We ran PET-MAD-S 1.6 (machine-learned potential) on the (100) surface of ScAl2Si in I-4m2 (3.9 Å film) and found that its surface energy is 1.22 J/m2.

When the ThCr2Si2-type BaRu2As2(101) surface in I4/mmm, #139 (11.8 Å slab) is calculated with r2SCAN, the surface energy is 1.32 J/m2.

When the Ag3Cd2BiO6(010) surface in C2/m, #12 (15.2 Å slab) is calculated with WC, the surface energy is 0.62 J/m2.

When the Li3LaAs2(10-10) surface in P-3m1, #164 (7.5 Å slab) is calculated with vdW-DF2 (remark: doubtful: it includes the strain energy of another functional's geometry), the surface energy is 1.05 J/m2.

When the HfNi2As2(11-20) surface in P-3m1, #164 (3.9 Å slab) is calculated with MS1 (remark: doubtful: it includes the strain energy of another functional's geometry), the surface energy is 1.16 J/m2.

We ran MS-B86bl on the AuAgBiSe3(010) surface in P21/m, #11 (8.2 Å slab) (remark: doubtful: it includes the strain energy of another functional's geometry) and found that its surface energy is 0.01 J/m2.

When the Sc3Ru2Co(010) surface in Cmmm, #65 (13.3 Å slab) is calculated with SevenNet-0 (machine-learned potential), the surface energy is 1.63 J/m2.

When the FeCo5Ga6(001) surface in Immm, #71 (6.0 Å slab) is calculated with r2SCAN, the surface energy is 1.50 J/m2.

When the lanthanum sesquisulfide(010) surface in C2/m, #12 (6.3 Å slab) is calculated with HSE06, the surface energy is 0.45 J/m2.

When the Cd2HgTe3(010) surface in Imm2, #44 (13.8 Å slab) is calculated with optB86b-vdW (remark: doubtful: it includes the strain energy of another functional's geometry), the surface energy is 0.35 J/m2.

We ran HSE06 on the CsZnAs(010) surface in C2/m, #12 (8.3 Å slab) and found that its surface energy is 0.39 J/m2.

We ran optB88-vdW on the Ba4PdAu(001) surface in C2/c, #15 (12.7 Å slab) (remark: doubtful: it includes the strain energy of another functional's geometry) and found that its surface energy is 0.53 J/m2.

When the Ti2Rh3Cu(10-10) surface in P-3m1, #164 (11.1 Å slab) is calculated with PET-OMat-S (machine-learned potential), the surface energy is 2.06 J/m2.

We ran r2SCAN on the Ti2CoGa(110) surface in P4/mmm, #123 (7.8 Å slab) and found that its surface energy is 1.76 J/m2.

We ran r2SCAN+D3(BJ)-ATM on the InGaAs2(100) surface in P-4m2, #115 (6.2 Å slab) and found that its surface energy is 0.77 J/m2.

When the V5W4Ru(101) surface in P4/mmm, #123 (8.9 Å slab) is calculated with PBEsol, the surface energy is 3.69 J/m2.

We ran HSE06 on the (10-10) surface of Ti6N2O in P-31m (8.9 Å film) (remark: doubtful: it includes the strain energy of another functional's geometry) and found that its surface energy is 2.86 J/m2.

When the GeSiC(110) surface in I41md, #109 (5.9 Å slab) is calculated with r2SCAN+SOC (remark: doubtful: it includes the strain energy of another functional's geometry), the surface energy is 1.86 J/m2.

We ran r2SCAN+D3(BJ) on the LaPt3Sb(100) surface in I4mm, #107 (6.2 Å slab) and found that its surface energy is 1.40 J/m2.

We ran PBEsol on the (100) surface of FrNa2P in Pmmn (5.0 Å film) and found that its surface energy is 0.28 J/m2.

We ran MACE-MPA-0 (machine-learned potential) on the CuSbSe(010) surface in Pnma, #62 (6.1 Å slab) and found that its surface energy is 0.28 J/m2.

We ran PBEsol on the Hf4AlC2Te(11-20) surface in P-6m2, #187 (8.4 Å slab) and found that its surface energy is 2.05 J/m2.

We ran HSE06 on the Hg3ZnTe4(11-20) surface in R3m, #160 (11.3 Å slab) (remark: doubtful: it includes the strain energy of another functional's geometry) and found that its surface energy is 0.14 J/m2.

When the Mg2Ir3Sb(10-10) surface in P-3m1, #164 (7.7 Å slab) is calculated with HSE06 (remark: doubtful: it includes the strain energy of another functional's geometry), the surface energy is 1.80 J/m2.

We ran rMS-RPBEl on the ScCuSe2(11-20) surface in P3m1, #156 (15.5 Å slab) (remark: doubtful: it includes the strain energy of another functional's geometry) and found that its surface energy is 0.41 J/m2.

We ran HSE06 on the Sc2NS(11-20) surface in P63/mmc, #194 (6.6 Å slab) (remark: doubtful: it includes the strain energy of another functional's geometry) and found that its surface energy is 1.68 J/m2.

We ran HSE06 on the copper(II) tantalate(100) surface in Imm2, #44 (5.7 Å slab) and found that its surface energy is 0.69 J/m2.

We ran LDA on the WCo2Ni(100) surface in I4/mmm, #139 (9.0 Å slab) (remark: doubtful: it includes the strain energy of another functional's geometry) and found that its surface energy is 3.60 J/m2.

We ran EAM (force field) on the WMo(010) surface in Amm2, #38 (6.7 Å slab) and found that its surface energy is 2.38 J/m2.

We ran PBEsol on the Sc2IrAg(110) surface in Fm-3m, #225 (6.9 Å slab) and found that its surface energy is 1.44 J/m2.

When the BaNi2Si(11-20) surface in R-3m, #166 (12.0 Å slab) is calculated with N12 (remark: doubtful: it includes the strain energy of another functional's geometry), the surface energy is 1.16 J/m2.

When the NbRhCoGa(110) surface in F-43m, #216 (8.6 Å slab) is calculated with r2SCAN (remark: doubtful: it includes the strain energy of another functional's geometry), the surface energy is 2.20 J/m2.